First-principles data

[transition-state theory on rev-vdW-DF2//r2SCAN+rVV10] OH-terminated amorphous HfO2 (6.7 OH nm⁻²), tetrakis(ethylmethylamido)hafnium adsorbed on a full inhibitor layer of butylphosphonic acid (bound by BuPO3H2 + OH* → PC4H10O3* + H2O; 3.3 per nm²), 1.19 nm² supercell, gas pressure 10 Pa (remark: not checked against measurements; one patch of a glass that a learned potential made; with estimated vibrations): log10 of the fractional coverage of physisorbed or chemisorbed intact molecules in equilibrium with the gas at 250 °C, not counting reactions = -10.5
[transition-state theory on rev-vdW-DF2//r2SCAN+rVV10] OH-terminated amorphous Al2O3 (7.2 OH nm⁻²), MoO2Cl2 adsorbed on a full inhibitor layer of dichlorodimethylsilane (bound by SiMe2Cl2 + H* → SiC2H6Cl* + HCl; 3.6 per nm²), less one molecule per cell,, 1.11 nm² supercell, gas pressure 10 Pa (remark: not checked against measurements; one patch of a glass that a learned potential made; the slab has a lower form; with estimated vibrations): log10 of the fractional coverage of physisorbed or chemisorbed intact molecules in equilibrium with the gas at 400 °C, not counting reactions = -9.3